DFT results

Within SevenNet-l3i5 (machine-learned potential), ZrTi7O4 [P3m1] is found to have an incompressibility of 189 GPa.

Within PET-OMat-S (machine-learned potential), hexagonal LaScNi₄ [P6/mmm] is found to have an incompressibility of 97 GPa.

Within SevenNet-l3i5 (machine-learned potential), BaSrTlInI6 [R3] is found to have an incompressibility of 11 GPa.

orthorhombic Ir₃Fe₃Ni [Cmcm] was studied in DFT (PBEsol) (remark: not the ground state), where its incompressibility equals 238 GPa.

Within DFT (PBEsol), monoclinic ordered Mg₀.₇₅Zn₀.₂₅LaSn [C2/m] (remark: doubtful: it relaxed to a cell whose proportions differ from the given one's by over 8%) is found to have an incompressibility of 56 GPa.

rhombohedral ordered Ba₀.₅Sr₀.₁₂₅Ca₀.₃₇₅Te [R3̄m] was studied in PET-MAD-S 1.6 (machine-learned potential), where its incompressibility equals 35 GPa.

La3YCu4S4Te4 [P1] was studied in DFT (PBEsol), where its incompressibility equals 70 GPa.

Within PET-MAD-S 1.6 (machine-learned potential), Ta4VMo [P4/mmm] is found to have an incompressibility of 160 GPa.

rhombohedral Co₃Ni₂Cu₃ [R3m] was studied in PET-OMat-S (machine-learned potential), where its incompressibility equals 175 GPa.

Y2Al3S6 [C2] was studied in PET-MAD-S 1.6 (machine-learned potential), where its incompressibility equals 55 GPa.

Within PET-OMAD-S (machine-learned potential), monoclinic ordered Mg₀.₅Hg₀.₅Se₀.₂₅S₀.₇₅ [Pm] is found to have an incompressibility of 54 GPa.

Within EAM (force field), orthorhombic Pt₂Al [Pnma] (remark: doubtful: it relaxed to a cell whose proportions differ from the given one's by over 8%) is found to have an incompressibility of 227 GPa.